DFT results

crystal	case	method	remark	Fermi-level-independent charge state in the band gap of amorphous Hf₀.₅Zr₀.₅O₂ [e]
an O vacancy with added 2 F near the interface of amorphous Hf0.5Zr0.5O2 on amorphous SiO2	1.2 Å into the amorphous Hf0.5Zr0.5O2 from interface 1	DFT-HSE06	one site in one model; shallow levels aren't counted; includes a wider rearrangement of the stack	0.00